DFT results

Task: estimate the LDA result for NbRe3 in Cmmm.
Answer: density of states within about 0.2 eV of the Fermi energy 1.000 states/eV per atom and ⟨vF⟩ 5.099 10⁵ m/s

Q: What does PBE give for AlN3Sc2 in P-3m1?
A: The Debye temperature from elastic constants is 882.2 K.

Task: estimate the PBE result for GdLaO6V2 in P4/mmm (remark: not the ground state; doubtful).
Answer: net magnetization 0.89 Bohr magnetons per atom

Task: estimate the MACE-MPA-0 (machine-learned potential) result for rock-salt HgTe in Fm-3m.
Answer: enthalpy of formation -0.04 eV atom⁻¹
As measured, HgTe (F-43m) has a formation enthalpy of -33.9 kJ/mol (298 K).

Q: What does r2SCAN+D4 give for diantimony tritelluride in R-3m ((0001)-plane biaxial strain: +2%)?
A: The strain energy is 5.769 meV per atom and the average of the two in-plane principal stresses (tension taken as positive) is 1.388 GPa.

Q: What does PBEsol give for GeSiW in P3212 (-1.5% axial strain in the [0001] direction)?
A: The V/N is 14.0 Å^3/atom.

Task: estimate the SevenNet-l3i5 (machine-learned potential) result for ordered Ga0.5Al0.5N in Cm ((001)-plane biaxial strain: -1.2%).
Answer: strain energy 3.502 meV per atom and average of the two in-plane principal stresses (tension taken as positive) -4.248 GPa

Q: What does HSE03 give for zirconium orthogermanate in Cmmm?
A: The calculated band gap is 2.67 eV.

Task: estimate the PET-MAD-S 1.6 (machine-learned potential) result for BiBr6CuK2 in Fm-3m (at a pressure of 2 GPa) (remark: without LO-TO splitting).
Answer: highest phonon wavenumber at q = 0 (without LO–TO splitting) 214 cm-1

Task: estimate the PBEsol result for ordered Sn0.5Ge0.5O2 in Cmmm (+4.5% strain along the [100] axis, no transverse cell relaxation) (remark: without LO-TO splitting).
Answer: highest phonon wavenumber at q = 0 (without LO–TO splitting) 742 cm-1

Q: What does PET-OMAD-S (machine-learned potential) give for simple cubic elemental bismuth?
A: The modulus of rigidity (Hill average) is 20.62 GPa, the Young's modulus E in the Hill approximation is 53.88 GPa, the elastic stiffness c11 is 124.5 GPa, the elastic stiffness c12 is 7.36 GPa, the elastic stiffness c44 is 8.40 GPa and the Hill-averaged Poisson ratio is 0.306.
In experiments on Bi (R-3m), the shear modulus is 12 GPa (cast), the Young's modulus is 31.7 GPa (in tension) and the Poisson's ratio is 0.33 (isotropic).

Task: estimate the PBE result for a sheet of CdCl2.
Answer: E_vac − E_VBM 8.05 eV